Computed values

According to r2SCAN, ScRu2 in P63/mmc has a real relative permittivity (n² − k²) at 633 nm of -11 and an absorptive part ε_2 of the complex permittivity for 633 nm light of 36.
At the r2SCAN level, Nb8Li7O24 in P1 shows a 44 component of the elastic stiffness tensor in Voigt notation of 65.2 GPa, a 55 component of the elastic stiffness tensor in Voigt notation of 58.0 GPa, a 66 component of the elastic stiffness tensor in Voigt notation of 67.9 GPa, a 14 component of the elastic stiffness tensor in Voigt notation of -4.8 GPa, a 15 component of the elastic stiffness tensor in Voigt notation of 7.1 GPa and a 16 component of the elastic stiffness tensor in Voigt notation of 7.3 GPa.
According to r2SCAN, Cs3Pb2C3O9I in C2/m has a VB1–VB2 splitting of 0.08 eV.
At the r2SCAN level, PtNi3Tl2S6 in P-3m1 shows an electron density-of-states effective mass of 1.0 mₑ, a N_c at 300 K of 2.6e+19 per cm³, an E_CB2 − E_CB1 of 0.73 eV, an effective hole mass of 0.97 mₑ, a density of states effective mass of holes of 3.0 mₑ and an effective DOS N_v (T = 300 K) of 1.3e+20 per cm³.
At the r2SCAN level, YSrNaH6 in P3 shows a band gap pressure coefficient of 16.2 meV/GPa, a calculated hydrostatic deformation potential of the gap (dE_g/dlnV) of -0.67 eV, a calculated dE_g^dir/d ln V of -1.41 eV and a K of 41.1 GPa.
According to r2SCAN, Y15Si9C in P63mc has an Y 4d electron count per atom (filled states) of 2.0, an occupied Y 4d band centre relative to E_F of -2.10 eV, a Si 3p electron count per atom (filled states) of 3.2, an occupied Si 3p band centre relative to E_F of -2.08 eV, a C 2p electron count per atom (filled states) of 3.3 and an occupied C 2p band centre relative to E_F of -2.10 eV.
At the r2SCAN level, Al3Zr2Sc3 in Immm shows a formation energy per atom of -0.4 eV per atom.
According to r2SCAN, Al4Cu in I4/m has a color coordinate L* of 90, a CIELAB red-green coordinate a* of 0.00, a CIELAB b* (+ yellow, − blue) of -4 and a C*_ab of 4.